Simulation summary

Within DFT (PBEsol), willemite-II Si$_3$N$_4$ (biaxially strained by +1% in the (001) plane) is found to have a ΔE vs. the undeformed cell of 2.129 meV/atom and a mean biaxial stress (tension positive) of 3.578 GPa.
Within PET-OMat-S (machine-learned potential), W$_2$AlN [P6$_3$/mmc, no. 194] (biaxially strained by -2% in the (11$\bar{2}$0) plane) is found to have a ΔE vs. the undeformed cell of 13.14 meV/atom and a mean biaxial stress (tension positive) of -8.156 GPa.
Within r2SCAN meta-GGA, Nb$_2$W$_2$As$_3$P$_5$ [Cm, no. 8] (uniaxial strain ∥ [010]: -1%) is found to have a ΔE vs. the undeformed cell of 1.017 meV/atom and a stress along the uniaxial loading direction (positive for tension) of -2.232 GPa.
Within EAM (force field), eta2-AlCu ((100) biaxial strain, ε$_∥$ = +2.4%, ε$_⊥$ = 0) is found to have a ΔE vs. the undeformed cell of 16.31 meV/atom and a mean biaxial stress (tension positive) of 7.226 GPa.